Computed values

We ran RPBE at r2SCAN's lattice on a fluorine atom occupying a nitrogen lattice site complexed with the gallium vacancy in gallium nitride (charge +1, Cs symmetry, atom: the defect's F, with 3 Ga as neighbours) (remark: the ground state's spin is unsure) and found that its Einstein frequency along the stiffest axis (all other atoms fixed) is 294 1/cm.